Calculated properties

Calculations on tetragonal Mn₂Fe₂Co₂GaAl [No. 115] with r2SCAN yield a bulk modulus of 130 GPa.

With r2SCAN, we obtain for tetragonal La₂Zn₂SbAsO₂ [No. 99] an electron mass (in the ab plane) of 0.15 m_e and an electron mass (along c) of 1.6 m_e.

Calculations on La2PdIn8 [P4/mmm] with r2SCAN yield a mean Bader charge (La) of 1.24 e, a mean Bader charge (Pd) of -0.88 e and a mean Bader charge (In) of -0.20 e.

With r2SCAN, we obtain for hexagonal Zr₆NiAs₂ [No. 189] a quadrupole coupling size (As) of 3.33 MHz and a highest NQR line (As) of 1.66 MHz.

Calculations on orthorhombic TiV₂Ir₅ [No. 55] with r2SCAN yield a site moments (Ti) of 0.10 μB and a site moments (V) of 0.51 μB.

Calculations on C13H13N5S [P-1] with r2SCAN+rVV10 shifted to the HSE06 gap yield a refractive index at long wavelengths of 1.83, an electronic permittivity of 3.33, a refractive index at 589 nm of 1.89, a birefringence at long wavelengths of 0.478, a birefringence at 589 nm of 0.547 and a Abbe number of 16.

With r2SCAN, we obtain for suolunite (Ca₂Si₂O₅(OH)₂·H₂O) a bulk modulus of 65 GPa.

Calculations on the 121Sb Mössbauer spectrum of monoclinic MnIn₂SbSe₆ [No. 15] with r2SCAN+rVV10 yield an isomer shift against InSb (Sb) of -7.11 mm/s, a quadrupole coupling (Sb) of -0.55 mm/s, a field gradient Vzz (Sb) of 1.26 ×10²¹ V/m² and a field gradient's asymmetry (Sb) of 0.32.

Calculations on tetragonal TaPd₈ [No. 139] with r2SCAN yield a computed band gap of 0.00 eV.

With r2SCAN+rVV10, we obtain for orthorhombic HfNTe [No. 59] a colour CIELAB (L*) of 68, a colour CIELAB (a*) of -8, a colour CIELAB (b*) of 27 and a colour CIELAB (C*) of 28.

With r2SCAN, we obtain for rhombohedral Gd₃YO₆ [No. 148] a field gradient Vzz (Gd) of -16.5 ×10²¹ V/m², a field gradient's asymmetry (Gd) of 0.48, a quadrupole coupling size (Gd) of 505 MHz and a highest NQR line (Gd) of 262 MHz.

With r2SCAN, we obtain for Dy4CoCd [F-43m] a wavelength (dip in reflectance) of 620 nm and a reflectance (dip in reflectance) of 51 %.

Calculations on orthorhombic RhPd₅Pt₆ [No. 71] with r2SCAN yield a resistivity times mean free path along worst axis of 7.45 ×10⁻¹⁶ Ω m² and a spin polarisation of current of 25 %.

With r2SCAN+rVV10, we obtain for monoclinic Na₃UGe₂Te₆ [No. 12] an electron density of states mass of 8.9 m_e, an effective density of conduction states at 300 K of 6.7e+20 per cm³, a distance to the next conduction band of its spin of 0.00 eV, a hole mass of 0.90 m_e, a hole density of states mass of 1.8 m_e and an effective density of valence states at 300 K of 6.2e+19 per cm³.

With r2SCAN+rVV10, we obtain for trigonal RbTlCeCl₆ [No. 163] a field gradient Vzz (Rb) of 2.32 ×10²¹ V/m², a field gradient's asymmetry (Rb) of 0.00, a quadrupole coupling size (Rb) of 7.49 MHz, a highest NQR line (Rb) of 3.75 MHz, a field gradient Vzz (Tl) of 7.72 ×10²¹ V/m² and a field gradient's asymmetry (Tl) of 0.00.

With r2SCAN+rVV10, we obtain for Tl4Ce3YS8 [R-3m] an electrons per atom (filled shells, Tl 6s) of 1.9, a band centre from the valence band top (filled shells, Tl 6s) of -5.35 eV, an electrons per atom (filled shells, Tl 6p) of 0.9, an electrons per atom (filled shells, Ce 5d) of 1.7, an electrons per atom (filled shells, Ce 4f) of 1.2 and a band centre from the valence band top (filled shells, Ce 4f) of -0.32 eV.